Computed values

the reaction Ru(cyclo[C(CH2CH3)CCHCHCH])(EtCp)* → Ru(EtCp)* + cyclo[C(CH2CH3)CCHCHCH]* on Ru(10-15) was studied in harmonic transition-state theory on rev-vdW-DF2 (remark: this method missed its lab check on barriers; the barrier may be too low, as DFT didn't follow the whole path), where its log10 of the forward rate constant in s⁻¹ (200 °C) equals 1.0, its log10 of the forward rate constant in s⁻¹ (300 °C) equals 3.0, its log10 of the forward rate constant in s⁻¹ (400 °C) equals 4.4 and its log10 of the backward rate constant in s⁻¹ (300 °C, per site at unit coverages) equals 0.5.
Within harmonic transition-state theory on rev-vdW-DF2, the reaction AlI* + H* → Al* + HI* on Mo(321) (remark: this method missed its lab check on barriers; no saddle, and the path may rise further) is found to have a log10 of the forward rate constant in s⁻¹ (200 °C, per site at unit coverages) of -8.9, a log10 of the forward rate constant in s⁻¹ (300 °C, per site at unit coverages) of -5.0 and a log10 of the forward rate constant in s⁻¹ (400 °C, per site at unit coverages) of -2.2.
Within harmonic transition-state theory on RPBE//rev-vdW-DF2, the decomposition of surface-bound CCO to surface-bound C2 and oxygen adatom on Ni(111) is found to have a log10 of the forward rate constant in s⁻¹ (200 °C) of -16.7, a log10 of the forward rate constant in s⁻¹ (300 °C) of -11.7, a log10 of the forward rate constant in s⁻¹ (400 °C) of -8.2 and a log10 of the backward rate constant in s⁻¹ (300 °C, per site at unit coverages) of -2.1.
Within harmonic transition-state theory on r2SCAN+rVV10//rev-vdW-DF2, the surface reaction Al(N(CH₃)₂)3Br(ads) → Al(N(CH₃)₂)3(ads) + Br(ads) on Al₃Ti(110) with Al termination (remark: the same calculation in rev-vdW-DF2 missed its lab check on barriers) is found to have a log10 of the forward rate constant in s⁻¹ (200 °C) of 5.4, a log10 of the forward rate constant in s⁻¹ (300 °C) of 6.8, a log10 of the forward rate constant in s⁻¹ (400 °C) of 7.9 and a log10 of the backward rate constant in s⁻¹ (300 °C, per site at unit coverages) of 2.5.
Within harmonic transition-state theory on optB88-vdW//rev-vdW-DF2, breakdown of CHCCC already adsorbed on Al-terminated θ-CuAl₂(001) into co-products CCC* and CH* (remark: the same calculation in rev-vdW-DF2 missed its lab check on barriers; the surface itself rearranges) is found to have a log10 of the forward rate constant in s⁻¹ (200 °C) of -3.2, a log10 of the forward rate constant in s⁻¹ (300 °C) of -0.3, a log10 of the forward rate constant in s⁻¹ (400 °C) of 1.7 and a log10 of the backward rate constant in s⁻¹ (300 °C, per site at unit coverages) of -1.1.
the reaction Ir(C2H4)(acac)* → Ir(acac)* + C2H4* on Ir(111) (acac: acetylacetonate) was studied in harmonic transition-state theory on rev-vdW-DF2 (remark: this method missed its lab check on barriers; the barrier may be too low, as DFT didn't follow the whole path), where its log10 of the forward rate constant in s⁻¹ (200 °C) equals 4.3, its log10 of the forward rate constant in s⁻¹ (300 °C) equals 5.8, its log10 of the forward rate constant in s⁻¹ (400 °C) equals 6.8 and its log10 of the backward rate constant in s⁻¹ (300 °C, per site at unit coverages) equals 7.4.
Within harmonic transition-state theory on RPBE//rev-vdW-DF2, the elementary step Al(Me-AMD)I* → Al(Me-AMD)* + I* over the Al–Ni-terminated (110) surface of NiAl (Me-amd: N,N'-dimethylacetamidinate) (remark: the saddle has no imaginary mode on a rigid slab) is found to have a log10 of the forward rate constant in s⁻¹ (200 °C) of 13.0, a log10 of the forward rate constant in s⁻¹ (300 °C) of 13.1, a log10 of the forward rate constant in s⁻¹ (400 °C) of 13.1 and a log10 of the backward rate constant in s⁻¹ (300 °C, per site at unit coverages) of 8.9.
dissociation of adsorbed cyclo[C(CH₃)CH₂CH₂CH₂CH] into cyclo[C(CH₃)CH₂CH₂CHCH]* and H* on Pt(111) was studied in harmonic transition-state theory on r2SCAN+rVV10//rev-vdW-DF2 (remark: the same calculation in rev-vdW-DF2 missed its lab check on barriers), where its log10 of the forward rate constant in s⁻¹ (200 °C) equals 7.6, its log10 of the forward rate constant in s⁻¹ (300 °C) equals 8.6, its log10 of the forward rate constant in s⁻¹ (400 °C) equals 9.3, its log10 of the backward rate constant in s⁻¹ (300 °C, per site at unit coverages) equals 3.9 and its log10 of the reaction probability per collision from the gas (300 °C) equals 0.0.
Within harmonic transition-state theory on optB88-vdW//rev-vdW-DF2, the dissociation of adsorbed TiF₂ into adsorbed TiF and F on the Si/Ti-terminated Ti₅Si₃(0001) surface (remark: the same calculation in rev-vdW-DF2 missed its lab check on barriers; the program warned about an electronic state; its magnetic state may differ from rev-vdW-DF2's) is found to have a log10 of the forward rate constant in s⁻¹ (200 °C) of 5.5, a log10 of the forward rate constant in s⁻¹ (300 °C) of 6.8, a log10 of the forward rate constant in s⁻¹ (400 °C) of 7.7 and a log10 of the backward rate constant in s⁻¹ (300 °C, per site at unit coverages) of 4.4.
N atom transfer from adsorbed CH₂N to the Al-terminated Al₃Ta(110) surface, leaving CH₂* was studied in harmonic transition-state theory on r2SCAN+rVV10//rev-vdW-DF2 (remark: the same calculation in rev-vdW-DF2 missed its lab check on barriers), where its log10 of the forward rate constant in s⁻¹ (200 °C) equals 0.5, its log10 of the forward rate constant in s⁻¹ (300 °C) equals 2.7, its log10 of the forward rate constant in s⁻¹ (400 °C) equals 4.3 and its log10 of the backward rate constant in s⁻¹ (300 °C, per site at unit coverages) equals 1.4.
Within harmonic transition-state theory on r2SCAN+rVV10//rev-vdW-DF2, the dissociation of adsorbed Ti(NH₂)Br₂ into adsorbed Ti(NH₂)Br and Br on the N/Ti-terminated TiN(100) surface (remark: the same calculation in rev-vdW-DF2 missed its lab check on barriers) is found to have a log10 of the forward rate constant in s⁻¹ (200 °C) of 6.1, a log10 of the forward rate constant in s⁻¹ (300 °C) of 7.2, a log10 of the forward rate constant in s⁻¹ (400 °C) of 8.0 and a log10 of the backward rate constant in s⁻¹ (300 °C, per site at unit coverages) of 11.1.
the reaction Si2H6* + Cl* → SiH3SiH2* + HCl* on Ni-terminated δ-Ni2Si(100) (axes b < a < c) was studied in harmonic transition-state theory on rev-vdW-DF2 (remark: this method missed its lab check on barriers), where its log10 of the forward rate constant in s⁻¹ (200 °C, per site at unit coverages) equals 0.4, its log10 of the forward rate constant in s⁻¹ (300 °C, per site at unit coverages) equals 2.6 and its log10 of the forward rate constant in s⁻¹ (400 °C, per site at unit coverages) equals 4.2.
the Cu(111)-mediated cleavage SiHN(C(CH₃)(NCH(CH₃)₂))(CH(CH₃)₂)_ads → iPr-amd_ads + SiH_ads (iPr-amd: N,N'-diisopropylacetamidinate) was studied in harmonic transition-state theory on RPBE//rev-vdW-DF2, where its log10 of the forward rate constant in s⁻¹ (200 °C) equals 2.3, its log10 of the forward rate constant in s⁻¹ (300 °C) equals 4.1, its log10 of the forward rate constant in s⁻¹ (400 °C) equals 5.4 and its log10 of the backward rate constant in s⁻¹ (300 °C, per site at unit coverages) equals 8.4.
Within harmonic transition-state theory on rev-vdW-DF2, the cyclo[CH(SiCl₂)CHCHCHCH](ad) → C5H5(ad) + SiCl₂(ad) step on the Si termination of C49-TiSi₂(021) (unit cell with a < c < b) (remark: this method missed its lab check on barriers) is found to have a log10 of the forward rate constant in s⁻¹ (200 °C) of 7.0, a log10 of the forward rate constant in s⁻¹ (300 °C) of 8.2, a log10 of the forward rate constant in s⁻¹ (400 °C) of 9.1 and a log10 of the backward rate constant in s⁻¹ (300 °C, per site at unit coverages) of 7.4.
Within harmonic transition-state theory on rev-vdW-DF2, the reaction NH3* → NH2* + H* on Rh(111) precovered with 2.0 CH2CHCH2 per nm² (1.01 nm² cell) (remark: this method missed its lab check on clean surfaces' barriers) is found to have a log10 of the forward rate constant in s⁻¹ (200 °C) of 1.7, a log10 of the forward rate constant in s⁻¹ (300 °C) of 3.6, a log10 of the forward rate constant in s⁻¹ (400 °C) of 5.1, a log10 of the backward rate constant in s⁻¹ (300 °C, per site at unit coverages) of 3.5 and a log10 of the reaction probability per collision from the gas (300 °C, if the layer doesn't block it) of -4.6.
Within harmonic transition-state theory on optB88-vdW//rev-vdW-DF2, the reaction SiCl3N(C(CH3)(NCH3))(CH3)* → SiCl2N(C(CH3)(NCH3))(CH3)* + Cl* on Si-terminated IrSi(011) (axes b < a < c) (remark: the same calculation in rev-vdW-DF2 missed its lab check on barriers; a lower, chelated state may have been missed; DFT didn't follow the whole path) is found to have a log10 of the forward rate constant in s⁻¹ (200 °C) of 8.5, a log10 of the forward rate constant in s⁻¹ (300 °C) of 9.2 and a log10 of the forward rate constant in s⁻¹ (400 °C) of 9.7.
Within harmonic transition-state theory on RPBE//rev-vdW-DF2, H atom transfer from adsorbed CH₃CH(CH₃)CH(CH₃)CH₃ to the Al-terminated RuAl(100) surface, leaving CH₃CH(CH₃)C(CH₃)CH₃* (remark: the reactant is unbound in this method, so this means little) is found to have a log10 of the forward rate constant in s⁻¹ (200 °C) of -9.7, a log10 of the forward rate constant in s⁻¹ (300 °C) of -6.0 and a log10 of the forward rate constant in s⁻¹ (400 °C) of -3.4.
the dissociation of adsorbed SiI₂CH₂CHCH₂ into adsorbed SiICH₂CHCH₂ and I on the Ni/Si-terminated NiSi(111) surface was studied in harmonic transition-state theory on optB88-vdW//rev-vdW-DF2 (remark: the same calculation in rev-vdW-DF2 missed its lab check on barriers), where its log10 of the forward rate constant in s⁻¹ (200 °C) equals 11.7, its log10 of the forward rate constant in s⁻¹ (300 °C) equals 11.9 and its log10 of the forward rate constant in s⁻¹ (400 °C) equals 12.1.
CHC(a) → CH(a) + C(a), NiSi₂(111), Si termination was studied in harmonic transition-state theory on optB88-vdW//rev-vdW-DF2 (remark: the same calculation in rev-vdW-DF2 missed its lab check on barriers; the surface itself rearranges), where its log10 of the forward rate constant in s⁻¹ (200 °C) equals -10.9, its log10 of the forward rate constant in s⁻¹ (300 °C) equals -6.8, its log10 of the forward rate constant in s⁻¹ (400 °C) equals -3.8 and its log10 of the backward rate constant in s⁻¹ (300 °C, per site at unit coverages) equals 3.5.
the reaction Co(iPr-amd)2* + H* → Co(iPr-amd)* + HiPr-amd* on Co/Si-terminated CoSi(100) (HiPr-amd: N,N'-diisopropylacetamidine, iPr-amd: N,N'-diisopropylacetamidinate) was studied in harmonic transition-state theory on RPBE//rev-vdW-DF2 (remark: close to its periodic image, so may depend on the cell's size; the barrier may be far too high, as the path may not begin at the reactant's lowest pose), where its log10 of the forward rate constant in s⁻¹ (200 °C, per site at unit coverages) equals 2.0, its log10 of the forward rate constant in s⁻¹ (300 °C, per site at unit coverages) equals 4.0, its log10 of the forward rate constant in s⁻¹ (400 °C, per site at unit coverages) equals 5.3 and its log10 of the backward rate constant in s⁻¹ (300 °C, per site at unit coverages) equals -3.4.
Within harmonic transition-state theory on optB88-vdW//rev-vdW-DF2, CH₂OH(ads) → CHOH(ads) + H(ads) on ε-TaN(101̄1) (N termination) (remark: the same calculation in rev-vdW-DF2 missed its lab check on barriers) is found to have a log10 of the forward rate constant in s⁻¹ (200 °C) of 5.1, a log10 of the forward rate constant in s⁻¹ (300 °C) of 6.4, a log10 of the forward rate constant in s⁻¹ (400 °C) of 7.4 and a log10 of the backward rate constant in s⁻¹ (300 °C, per site at unit coverages) of 0.7.
the dissociation of adsorbed CHCHC to adsorbed CHC and CH on Si-terminated TiSi(210) (lattice constants b < c < a) was studied in harmonic transition-state theory on RPBE//rev-vdW-DF2, where its log10 of the forward rate constant in s⁻¹ (200 °C) equals -0.8, its log10 of the forward rate constant in s⁻¹ (300 °C) equals 1.7, its log10 of the forward rate constant in s⁻¹ (400 °C) equals 3.4 and its log10 of the backward rate constant in s⁻¹ (300 °C, per site at unit coverages) equals 6.4.
Within harmonic transition-state theory on RPBE//rev-vdW-DF2, the reaction AlFI* → AlI* + F* on Al/Co-terminated CoAl(110) (remark: a bond is so stretched that an adsorbate may be little more than its pieces) is found to have a log10 of the forward rate constant in s⁻¹ (200 °C) of -1.0, a log10 of the forward rate constant in s⁻¹ (300 °C) of 1.4 and a log10 of the forward rate constant in s⁻¹ (400 °C) of 3.1.
Cl elimination from cyclo[CH(SiCl)CHCHCHCH]* to give cyclo[CH(Si)CHCHCHCH]* + Cl* on the Si-terminated (112) face of tetragonal MoSi₂ was studied in harmonic transition-state theory on RPBE//rev-vdW-DF2 (remark: the surface itself rearranges), where its log10 of the forward rate constant in s⁻¹ (200 °C) equals 8.3, its log10 of the forward rate constant in s⁻¹ (300 °C) equals 9.2, its log10 of the forward rate constant in s⁻¹ (400 °C) equals 9.9 and its log10 of the backward rate constant in s⁻¹ (300 °C, per site at unit coverages) equals 4.5.